Computed values

Within r²SCAN, Mn-doped Σ13 (510)[001] symmetric tilt grain boundary in bcc Mo (solute on the Mo site 1.6 Å away from the interface plane, boundary area of 0.76 nm² per solute atom) (remark: this method missed its lab check) is found to have a segregation energy from substitutional solution in bulk molybdenum (negative when the solute is bound) of -0.01 eV.
Ga at the coincidence interface of Mo(001) with TiN(001) (substituting for Mo 1.8 Å from the interface plane, one solute atom per 0.79 nm², matched at 8:9 surface cells, rotated by 45°, TiN strained by -0.7% and -0.7%) was studied in r²SCAN (remark: not checked against measurements; an idealized interface, with no sites tried inside the TiN), where its segregation energy from substitutional solution in bulk molybdenum (negative when the solute is bound) equals -1.64 eV.